DFT results

We ran rVV10 on a neutral Hf interstitial in HfSeTe (space group C2/m) (36-atom cell) and found that its DOS near EF (about ±0.4 eV) is 0.353 states/eV per atom.
We ran r2SCAN meta-GGA on Zr3GeSi (space group C2/m) and found that its DOS near EF (about ±0.4 eV) is 0.682 states/eV per atom.
When Nb3Mo2Ru (space group Cmmm) is calculated with HISS, the DOS near EF (about ±0.4 eV) is 0.423 states/eV per atom.
We ran SOGGA on Sn substituting for Ta (11-fold site) in alpha-Ta5Si3 (space group I4/mcm) (5% Sn) and found that its DOS near EF (about ±0.4 eV) is 0.390 states/eV per atom.
We ran r2SCAN meta-GGA on the neutral C_i defect in HfNi2Si3 (space group C2/m) (supercell of 48 atoms) and found that its DOS near EF (about ±0.4 eV) is 0.322 states/eV per atom.
When Y2CoNi3As4 (space group C222) is calculated with HSE06 hybrid DFT, the DOS near EF (about ±0.4 eV) is 0.251 states/eV per atom, the spin polarisation in the vicinity of the Fermi level is 10.51 % and the largest on-site spin moment is 1.779 Bohr magnetons.
When the neutral Zn_i defect in Zr8ZnN4 (space group P-1) (supercell of 26 atoms) is calculated with BLYP, the DOS near EF (about ±0.4 eV) is 0.523 states/eV per atom.
When the neutral V_Bi defect in BiSb2Te4 (space group R-3m) (supercell of 28 atoms) is calculated with vdW-DF2, the DOS near EF (about ±0.4 eV) is 0.232 states/eV per atom.
We ran WC on MgNi2Pd2Ag4 (space group Immm) and found that its DOS near EF (about ±0.4 eV) is 0.975 states/eV per atom.
When a neutral Ir vacancy in IrGe2 (space group C2/m) (36-atom cell) is calculated with HSE12s, the DOS near EF (about ±0.4 eV) is 0.269 states/eV per atom.
We ran HSE06 hybrid DFT on the neutral V_Ga defect (4-fold site) in SrRh4Ga6 (space group P-6m2) (supercell of 33 atoms) and found that its DOS near EF (about ±0.4 eV) is 0.353 states/eV per atom.
We ran r2SCAN meta-GGA on LaPd6Si4 (space group P-6m2) and found that its DOS near EF (about ±0.4 eV) is 0.422 states/eV per atom.
When a neutral Si vacancy (site 3 of 4) in Ge5Si4C (space group Cm) (30-atom cell) is calculated with BEEF-vdW, the DOS near EF (about ±0.4 eV) is 0.271 states/eV per atom.
When the Mg_Ca defect in CaCu3Se3 (space group R-3) (substitution level 1/4) is calculated with r²SCAN+rVV10, the DOS near EF (about ±0.4 eV) is 0.609 states/eV per atom.
When delafossite PdCoO2 is calculated with DFT (PBEsol), the DOS near EF (about ±0.4 eV) is 0.327 states/eV per atom.
We ran HSE06 hybrid DFT on the In_Sb defect in Zr5Sb3As (space group P6_3/mcm) (substitution level 1/12) and found that its DOS near EF (about ±0.4 eV) is 0.419 states/eV per atom.
When Y4CBi2 (space group Fmmm) is calculated with mBEEF, the DOS near EF (about ±0.4 eV) is 0.695 states/eV per atom.
When the Fe_Pd defect in A15 V3Pd (substitution level 1/8) is calculated with HSE06 hybrid DFT, the DOS near EF (about ±0.4 eV) is 0.806 states/eV per atom.
When the neutral V_Ir defect in IrAl5 (space group I4/mcm) (supercell of 48 atoms) is calculated with DFT (PBEsol), the DOS near EF (about ±0.4 eV) is 0.343 states/eV per atom.
We ran HSE06 hybrid DFT on V3Mo5N8 (space group P-3m1) and found that its DOS near EF (about ±0.4 eV) is 0.373 states/eV per atom.
When the Pb_Sb defect in Ni9Zn2Sb (space group P4/mmm) (substitution level 1/4) is calculated with optPBE-vdW, the DOS near EF (about ±0.4 eV) is 1.070 states/eV per atom, the spin polarisation in the vicinity of the Fermi level is -27.41 %, the total spin magnetic moment of the cell is 9.358 Bohr magnetons and the largest on-site spin moment is 0.402 Bohr magnetons.
When V2CS (space group R-3m) is calculated with WC+SOC, the DOS near EF (about ±0.4 eV) is 0.704 states/eV per atom.
When the neutral Kr_i defect in PdCuP2O7 (space group C2) (supercell of 33 atoms) is calculated with DFT (PBEsol) (remark: not the ground state; doubtful), the DOS near EF (about ±0.4 eV) is 0.318 states/eV per atom, the spin polarisation in the vicinity of the Fermi level is -20.79 % and the total spin magnetic moment of the cell is 2.967 Bohr magnetons.
We ran r2SCAN meta-GGA on the Si_Bi defect in rock-salt lutetium monobismuthide (space group Fm-3m) (x_Si = 6.25%) and found that its DOS near EF (about ±0.4 eV) is 0.131 states/eV per atom.